| Formula | System | Functional | Remark | Imaginary vibrational frequency of O in the fixed host (lowest of three modes) [cm⁻¹] | ν2 of O (fixed host, ν1 ≤ ν2 ≤ ν3) [cm-1] | Frequency of the highest of three localized O vibrations with the host held fixed [cm-1] |
|---|---|---|---|---|---|---|
| additional O atom in a-Ru70Ta30 | in one cell, at the highest saddle of the easiest endless path, with nearby atoms Ta 2.00, Ru 2.03, Ru 2.07, Ta 2.55 Å away | r2SCAN | a learned potential made the glass | 265 | 469 | 561 |
| an extra O atom in amorphous Ta2N | in one cell, at the highest saddle of the easiest endless path, with nearby atoms Ta 1.92, Ta 1.97, Ta 2.03 Å away | r2SCAN | a learned potential made the glass | 140 | 485 | 789 |
| additional O atom in a-Mo2C | in one cell, at the highest saddle of the easiest endless path, with nearby atoms Mo 1.96, Mo 1.99, Mo 2.16, C 2.24, Mo 2.40 Å away | r2SCAN | a learned potential made the glass | 251 | 447 | 708 |
| additional O atom in a-Ru72B28 | in one cell, at the highest saddle of the easiest endless path, with nearby atoms Ru 1.94, Ru 1.95, Ru 2.00, Ru 2.46 Å away | r2SCAN | a learned potential made the glass | 223 | 562 | 608 |